Simulation summary

Task: estimate the HSE06 hybrid DFT result for a P-on-O substitution in magnesium oxide (MgO) (net magnetization 1 μB (q = +4), 0 μB (q = +3)) (remark: it has rearranged away from the named sites; one charge is never the lowest (negative U); an unsure charge correction).
Answer: mass-weighted displacement ΔQ between the charge states (+4/+3) 1.44 amu^½ Å and largest displacement of an atom between the charge states (+4/+3) 0.15 Å

Q: What does r2SCAN meta-GGA give for H in an interstitial position in θ-tantalum nitride (at the energy minimum of the migration path) (remark: a doubtful electronic state; not checked against measurements)?
A: The relaxation volume is 2.4 Å³.